Computed values

1. TaWCSi [R3m]: SOGGA11 density of states within about 0.2 eV of the Fermi level 0.731 states/eV per atom, mean Fermi velocity 3.969 10⁵ m/s
2. La3CuN3 [P4/mmm]: rSCAN computed band gap 0.00 eV
3. MgCu2-type LaAl2: HISS density of states within about 0.2 eV of the Fermi level 0.519 states/eV per atom, shear modulus (Hill average) 52.00 GPa, Young's modulus (Hill average) 125.6 GPa, elastic constant C11 156.0 GPa, elastic constant C12 29.35 GPa, elastic constant C44 45.57 GPa [expt.: C11 144 GPa]
4. FePtF6 [R-3, No. 148]: hybrid DFT (HSE06) magnetic moment 0.50 μB/atom